Calculations on the reaction SiClI3* → SiI3* + Cl* on Si-terminated tetragonal WSi2(112) with harmonic transition-state theory on RPBE//rev-vdW-DF2 (remark: an adsorbate has partly split; the reactant is unbound in this method, so this means little) yield a lg(k_fwd/s⁻¹) at 200 °C of 8.6, a lg(k_fwd/s⁻¹) at 300 °C of 9.3 and a lg(k_fwd/s⁻¹) at 400 °C of 9.8.